Simulation summary

Formula & Symmetry & Case & Theory & Remark & Result \\
\hline
surface reaction SiF$_{2}$_ads → SiF_ads + F_ads on NiSi(111), Ni/Si termination & - & - & RPBE//rev-vdW-DF2 & the surface itself rearranges; no saddle, as the path falls straight to the products & activation energy along the proposed path, from the adsorbed reactant 0.62 eV; maximum energy along the proposed reaction path, relative to the gas-phase reactant -1.11 eV \\
β-Ga2O3 & C2/m & Ni on Ga's site, on the 4i site with 6 O neighbours at a mean 2.00 Å & DD-RSH-CAM & this method missed its lab check on levels & E$_{ZPL}$ (electron capture, initial charge 0) 3.22 eV; reorganisation energy λ for electron capture by a centre of charge 0 0.95 eV; average phonon energy ⟨ħω⟩ for electron trapping at a defect of charge 0 79 meV; lower-bound estimate of the Huang–Rhys parameter S for electron trapping in charge state 0 12.1; classical energy barrier to non-radiative electron capture by the defect in charge state 0 1.35 eV; vertical emission energy for radiative electron capture by the 0 state 2.27 eV \\